DFT results

Zn substituting for Ni at the Σ5 (310)[001] symmetric tilt grain boundary in CsCl-type NiAl, one solute atom per 0.78 nm²
functional: DFT-PBEsol
remark: not checked against measurements
E_seg at the most stable segregation site, relative to a substitutional site in bulk NiAl (negative if bound): -0.63 eV